Compound & Space group & Functional & Result \\
\hline
intermetallic YCuIn & P-62m & DFT (r2SCAN) & 298 K rms displacement ⟨u_c²⟩^(1/2) of yttrium atoms 0.085 Å; u$_{rms}$ of Y perpendicular to c at 298 K 0.086 Å; 298 K rms displacement ⟨u_c²⟩^(1/2) of copper atoms 0.108 Å; u$_{rms}$ of Cu perpendicular to c at 298 K 0.092 Å; 298 K rms displacement ⟨u_c²⟩^(1/2) of indium atoms 0.095 Å; u$_{rms}$ of In perpendicular to c at 298 K 0.084 Å \\
TlClO$_{4}$ & Pnma & DFT (r2SCAN) & root mean square displacement (RMSD) of O along the crystallographic a axis at 298 K 0.225 Å; rms vibrational amplitude of O in the b direction at 298 K 0.230 Å; 298 K rms displacement ⟨u_c²⟩^(1/2) of oxygen atoms 0.224 Å \\
zinc indium aluminum selenide ZnInAlSe$_{4}$ & I-4 & r2SCAN+rVV10 & 298 K rms displacement ⟨u_c²⟩^(1/2) of selenium atoms 0.106 Å; u$_{rms}$ of Se perpendicular to c at 298 K 0.107 Å \\
Ba2Y3Si2O8F5 & Pba2 & DFT (r2SCAN) & root mean square displacement (RMSD) of Si along the crystallographic a axis at 298 K 0.070 Å; rms vibrational amplitude of Si in the b direction at 298 K 0.066 Å; 298 K rms displacement ⟨u_c²⟩^(1/2) of silicon atoms 0.070 Å; root mean square displacement (RMSD) of O along the crystallographic a axis at 298 K 0.092 Å; rms vibrational amplitude of O in the b direction at 298 K 0.088 Å; 298 K rms displacement ⟨u_c²⟩^(1/2) of oxygen atoms 0.093 Å \\
lanthanum manganese titanium sulfide La$_{2}$MnTiS$_{6}$ & P2$_{1}$/c & DFT (r2SCAN) & root mean square displacement (RMSD) of Ti along the crystallographic a axis at 298 K 0.109 Å; rms vibrational amplitude of Ti in the b direction at 298 K 0.114 Å; 298 K rms displacement ⟨u_c²⟩^(1/2) of titanium atoms 0.101 Å; root mean square displacement (RMSD) of S along the crystallographic a axis at 298 K 0.103 Å; rms vibrational amplitude of S in the b direction at 298 K 0.095 Å; 298 K rms displacement ⟨u_c²⟩^(1/2) of sulfur atoms 0.096 Å \\
AgMgRuF6 & P-31c & DFT (r2SCAN) & 298 K rms displacement ⟨u_c²⟩^(1/2) of fluorine atoms 0.153 Å; u$_{rms}$ of F perpendicular to c at 298 K 0.130 Å \\
intermetallic IrCuAl$_{2}$ & Cmme & DFT (r2SCAN) & root mean square displacement (RMSD) of Al along the crystallographic a axis at 298 K 0.067 Å; rms vibrational amplitude of Al in the b direction at 298 K 0.067 Å; 298 K rms displacement ⟨u_c²⟩^(1/2) of aluminum atoms 0.072 Å \\
Ca$_{4}$Sb$_{2}$Te & I-42d & r2SCAN+rVV10 & 298 K rms displacement ⟨u_c²⟩^(1/2) of calcium atoms 0.110 Å; u$_{rms}$ of Ca perpendicular to c at 298 K 0.109 Å; 298 K rms displacement ⟨u_c²⟩^(1/2) of antimony atoms 0.093 Å; u$_{rms}$ of Sb perpendicular to c at 298 K 0.096 Å; 298 K rms displacement ⟨u_c²⟩^(1/2) of tellurium atoms 0.109 Å; u$_{rms}$ of Te perpendicular to c at 298 K 0.099 Å \\
manganese platinum oxide MnPt$_{3}$O$_{6}$ & Cmmm & r2SCAN+U & root mean square displacement (RMSD) of Mn along the crystallographic a axis at 298 K 0.101 Å; rms vibrational amplitude of Mn in the b direction at 298 K 0.075 Å; 298 K rms displacement ⟨u_c²⟩^(1/2) of manganese atoms 0.073 Å; root mean square displacement (RMSD) of Pt along the crystallographic a axis at 298 K 0.049 Å; rms vibrational amplitude of Pt in the b direction at 298 K 0.050 Å; 298 K rms displacement ⟨u_c²⟩^(1/2) of platinum atoms 0.053 Å \\
σ-Ta$_{2}$Al & P4$_{2}$/mnm & DFT (r2SCAN) & 298 K rms displacement ⟨u_c²⟩^(1/2) of tantalum atoms 0.058 Å; u$_{rms}$ of Ta perpendicular to c at 298 K 0.059 Å; 298 K rms displacement ⟨u_c²⟩^(1/2) of aluminum atoms 0.072 Å; u$_{rms}$ of Al perpendicular to c at 298 K 0.064 Å \\
ScPSe$_{2}$S$_{2}$ & P-1 & r2SCAN+rVV10 & root mean square displacement (RMSD) of Sc along the crystallographic a axis at 298 K 0.104 Å; rms vibrational amplitude of Sc in the b direction at 298 K 0.110 Å; 298 K rms displacement ⟨u_c²⟩^(1/2) of scandium atoms 0.142 Å; root mean square displacement (RMSD) of P along the crystallographic a axis at 298 K 0.102 Å; rms vibrational amplitude of P in the b direction at 298 K 0.104 Å; 298 K rms displacement ⟨u_c²⟩^(1/2) of phosphorus atoms 0.136 Å \\
potassium lithium titanium selenide KLiTiSe$_{3}$ & C2/c & r2SCAN+rVV10 & root mean square displacement (RMSD) of Ti along the crystallographic a axis at 298 K 0.123 Å; rms vibrational amplitude of Ti in the b direction at 298 K 0.110 Å; 298 K rms displacement ⟨u_c²⟩^(1/2) of titanium atoms 0.106 Å; root mean square displacement (RMSD) of Se along the crystallographic a axis at 298 K 0.129 Å; rms vibrational amplitude of Se in the b direction at 298 K 0.138 Å; 298 K rms displacement ⟨u_c²⟩^(1/2) of selenium atoms 0.122 Å \\
SrCaPb & Pnma & DFT (r2SCAN) & root mean square displacement (RMSD) of Pb along the crystallographic a axis at 298 K 0.116 Å; rms vibrational amplitude of Pb in the b direction at 298 K 0.107 Å; 298 K rms displacement ⟨u_c²⟩^(1/2) of lead atoms 0.111 Å \\
CaPdTeO$_{6}$ & P-31c & DFT (r2SCAN) & 298 K rms displacement ⟨u_c²⟩^(1/2) of calcium atoms 0.075 Å; u$_{rms}$ of Ca perpendicular to c at 298 K 0.084 Å; 298 K rms displacement ⟨u_c²⟩^(1/2) of palladium atoms 0.070 Å; u$_{rms}$ of Pd perpendicular to c at 298 K 0.054 Å; 298 K rms displacement ⟨u_c²⟩^(1/2) of tellurium atoms 0.071 Å; u$_{rms}$ of Te perpendicular to c at 298 K 0.055 Å \\
AgCu$_{2}$PS$_{4}$ & I-42m & DFT (r2SCAN) & 298 K rms displacement ⟨u_c²⟩^(1/2) of silver atoms 0.158 Å; u$_{rms}$ of Ag perpendicular to c at 298 K 0.158 Å; 298 K rms displacement ⟨u_c²⟩^(1/2) of copper atoms 0.134 Å; u$_{rms}$ of Cu perpendicular to c at 298 K 0.132 Å; 298 K rms displacement ⟨u_c²⟩^(1/2) of phosphorus atoms 0.085 Å; u$_{rms}$ of P perpendicular to c at 298 K 0.084 Å \\
SrLaMnTaO$_{6}$ & Pc & r2SCAN+U & root mean square displacement (RMSD) of Sr along the crystallographic a axis at 298 K 0.083 Å; rms vibrational amplitude of Sr in the b direction at 298 K 0.086 Å; 298 K rms displacement ⟨u_c²⟩^(1/2) of strontium atoms 0.083 Å; root mean square displacement (RMSD) of La along the crystallographic a axis at 298 K 0.079 Å; rms vibrational amplitude of La in the b direction at 298 K 0.080 Å; 298 K rms displacement ⟨u_c²⟩^(1/2) of lanthanum atoms 0.079 Å \\
Li$_{2}$CoGeS$_{4}$ & Pc & DFT (r2SCAN) & root mean square displacement (RMSD) of Ge along the crystallographic a axis at 298 K 0.095 Å; rms vibrational amplitude of Ge in the b direction at 298 K 0.094 Å; 298 K rms displacement ⟨u_c²⟩^(1/2) of germanium atoms 0.096 Å; root mean square displacement (RMSD) of S along the crystallographic a axis at 298 K 0.108 Å; rms vibrational amplitude of S in the b direction at 298 K 0.112 Å; 298 K rms displacement ⟨u_c²⟩^(1/2) of sulfur atoms 0.107 Å \\
UOBr$_{3}$ & P4$_{2}$/mnm & r2SCAN+rVV10 & 298 K rms displacement ⟨u_c²⟩^(1/2) of uranium atoms 0.068 Å; u$_{rms}$ of U perpendicular to c at 298 K 0.135 Å; 298 K rms displacement ⟨u_c²⟩^(1/2) of oxygen atoms 0.080 Å; u$_{rms}$ of O perpendicular to c at 298 K 0.174 Å; 298 K rms displacement ⟨u_c²⟩^(1/2) of bromine atoms 0.174 Å; u$_{rms}$ of Br perpendicular to c at 298 K 0.165 Å \\
Ag$_{2}$GaBO$_{4}$ & I-4 & DFT (r2SCAN) & 298 K rms displacement ⟨u_c²⟩^(1/2) of silver atoms 0.135 Å; u$_{rms}$ of Ag perpendicular to c at 298 K 0.111 Å; 298 K rms displacement ⟨u_c²⟩^(1/2) of gallium atoms 0.082 Å; u$_{rms}$ of Ga perpendicular to c at 298 K 0.077 Å; 298 K rms displacement ⟨u_c²⟩^(1/2) of boron atoms 0.085 Å; u$_{rms}$ of B perpendicular to c at 298 K 0.080 Å \\
intermetallic Fe$_{2}$Al$_{9}$ & P2$_{1}$/c & DFT (r2SCAN) & root mean square displacement (RMSD) of Fe along the crystallographic a axis at 298 K 0.066 Å; rms vibrational amplitude of Fe in the b direction at 298 K 0.062 Å; 298 K rms displacement ⟨u_c²⟩^(1/2) of iron atoms 0.062 Å; root mean square displacement (RMSD) of Al along the crystallographic a axis at 298 K 0.098 Å; rms vibrational amplitude of Al in the b direction at 298 K 0.096 Å; 298 K rms displacement ⟨u_c²⟩^(1/2) of aluminum atoms 0.092 Å \\
LN-type ZnSnO$_{3}$ & - & DFT (r2SCAN) & 298 K rms displacement ⟨u_c²⟩^(1/2) of zinc atoms 0.097 Å; u$_{rms}$ of Zn perpendicular to c at 298 K 0.073 Å; 298 K rms displacement ⟨u_c²⟩^(1/2) of tin atoms 0.059 Å; u$_{rms}$ of Sn perpendicular to c at 298 K 0.055 Å; 298 K rms displacement ⟨u_c²⟩^(1/2) of oxygen atoms 0.083 Å; u$_{rms}$ of O perpendicular to c at 298 K 0.072 Å \\
potassium manganese bromide KMnBr$_{3}$ & Pnma & r2SCAN+U+rVV10 & root mean square displacement (RMSD) of Br along the crystallographic a axis at 298 K 0.137 Å; rms vibrational amplitude of Br in the b direction at 298 K 0.129 Å; 298 K rms displacement ⟨u_c²⟩^(1/2) of bromine atoms 0.133 Å \\
CuSeO4 & Pnma & DFT (r2SCAN) & root mean square displacement (RMSD) of O along the crystallographic a axis at 298 K 0.108 Å; rms vibrational amplitude of O in the b direction at 298 K 0.100 Å; 298 K rms displacement ⟨u_c²⟩^(1/2) of oxygen atoms 0.111 Å \\
K$_{4}$Mo$_{2}$O$_{6}$S$_{2}$·3H$_{2}$O & C2/c & DFT (r2SCAN) & root mean square displacement (RMSD) of S along the crystallographic a axis at 298 K 0.167 Å; rms vibrational amplitude of S in the b direction at 298 K 0.146 Å; 298 K rms displacement ⟨u_c²⟩^(1/2) of sulfur atoms 0.188 Å \\
Mg2ZnN2 & C2/m & DFT (r2SCAN) & root mean square displacement (RMSD) of Mg along the crystallographic a axis at 298 K 0.086 Å; rms vibrational amplitude of Mg in the b direction at 298 K 0.073 Å; 298 K rms displacement ⟨u_c²⟩^(1/2) of magnesium atoms 0.086 Å; root mean square displacement (RMSD) of Zn along the crystallographic a axis at 298 K 0.093 Å; rms vibrational amplitude of Zn in the b direction at 298 K 0.101 Å; 298 K rms displacement ⟨u_c²⟩^(1/2) of zinc atoms 0.087 Å \\
SrSbO$_{2}$Cl & Cmcm & DFT (r2SCAN) & root mean square displacement (RMSD) of Sr along the crystallographic a axis at 298 K 0.095 Å; rms vibrational amplitude of Sr in the b direction at 298 K 0.099 Å; 298 K rms displacement ⟨u_c²⟩^(1/2) of strontium atoms 0.090 Å; root mean square displacement (RMSD) of Sb along the crystallographic a axis at 298 K 0.089 Å; rms vibrational amplitude of Sb in the b direction at 298 K 0.087 Å; 298 K rms displacement ⟨u_c²⟩^(1/2) of antimony atoms 0.071 Å \\
FePS & P2$_{1}$/c & DFT (r2SCAN) & root mean square displacement (RMSD) of Fe along the crystallographic a axis at 298 K 0.048 Å; rms vibrational amplitude of Fe in the b direction at 298 K 0.048 Å; 298 K rms displacement ⟨u_c²⟩^(1/2) of iron atoms 0.047 Å; root mean square displacement (RMSD) of P along the crystallographic a axis at 298 K 0.057 Å; rms vibrational amplitude of P in the b direction at 298 K 0.056 Å; 298 K rms displacement ⟨u_c²⟩^(1/2) of phosphorus atoms 0.058 Å \\
lithium gallium bromide LiGaBr$_{3}$ & P2$_{1}$/m & r2SCAN+rVV10 & root mean square displacement (RMSD) of Br along the crystallographic a axis at 298 K 0.145 Å; rms vibrational amplitude of Br in the b direction at 298 K 0.150 Å; 298 K rms displacement ⟨u_c²⟩^(1/2) of bromine atoms 0.161 Å \\
potassium praseodymium sulfide KPrS$_{2}$ & R-3m & r2SCAN+rVV10 & 298 K rms displacement ⟨u_c²⟩^(1/2) of potassium atoms 0.112 Å; u$_{rms}$ of K perpendicular to c at 298 K 0.128 Å; 298 K rms displacement ⟨u_c²⟩^(1/2) of praseodymium atoms 0.102 Å; u$_{rms}$ of Pr perpendicular to c at 298 K 0.082 Å; 298 K rms displacement ⟨u_c²⟩^(1/2) of sulfur atoms 0.099 Å; u$_{rms}$ of S perpendicular to c at 298 K 0.094 Å \\
LiPbP$_{3}$O$_{9}$ & P-1 & DFT (r2SCAN) & root mean square displacement (RMSD) of Li along the crystallographic a axis at 298 K 0.122 Å; rms vibrational amplitude of Li in the b direction at 298 K 0.137 Å; 298 K rms displacement ⟨u_c²⟩^(1/2) of lithium atoms 0.148 Å; root mean square displacement (RMSD) of Pb along the crystallographic a axis at 298 K 0.102 Å; rms vibrational amplitude of Pb in the b direction at 298 K 0.100 Å; 298 K rms displacement ⟨u_c²⟩^(1/2) of lead atoms 0.106 Å \\
LuOI & P4/nmm & r2SCAN+rVV10 & 298 K rms displacement ⟨u_c²⟩^(1/2) of lutetium atoms 0.095 Å; u$_{rms}$ of Lu perpendicular to c at 298 K 0.072 Å; 298 K rms displacement ⟨u_c²⟩^(1/2) of oxygen atoms 0.103 Å; u$_{rms}$ of O perpendicular to c at 298 K 0.073 Å; 298 K rms displacement ⟨u_c²⟩^(1/2) of iodine atoms 0.105 Å; u$_{rms}$ of I perpendicular to c at 298 K 0.127 Å \\
NaPr(SeO$_{4}$)$_{2}$ & P-1 & DFT (r2SCAN) & root mean square displacement (RMSD) of Na along the crystallographic a axis at 298 K 0.147 Å; rms vibrational amplitude of Na in the b direction at 298 K 0.135 Å; 298 K rms displacement ⟨u_c²⟩^(1/2) of sodium atoms 0.204 Å; root mean square displacement (RMSD) of Pr along the crystallographic a axis at 298 K 0.076 Å; rms vibrational amplitude of Pr in the b direction at 298 K 0.082 Å; 298 K rms displacement ⟨u_c²⟩^(1/2) of praseodymium atoms 0.089 Å \\